Calculated properties

orthorhombic Rh₂Si in Pnma, No. 62, (100) slab, outer planes as cut: Si/Si/Rh/Rh at depths of 0.0/0.3/0.7/1.4 Å, axes: 5.5 × 3.9 × 7.4 Å; RPBE//rev-vdW-DF2 (remark: not checked against measurements); specific surface energy (at mid-range chemical potentials): 1.84 J m⁻²